Simulation summary

Calculations on FeW₇B₄ [Amm2] (distant pair) with r2SCAN yield a shortest Fe–Fe distance of 4.693 Å.
Calculations on Ti₄Ag₂Al₉Fe [Cmmm] (intermediate pair) with r2SCAN yield a shortest Fe–Fe distance of 3.983 Å.